First-principles data

Task: estimate the r²SCAN+rVV10 result for OsCl3F in Pmma.
Answer: cohesive energy including spin-orbit coupling 3.58 eV atom⁻¹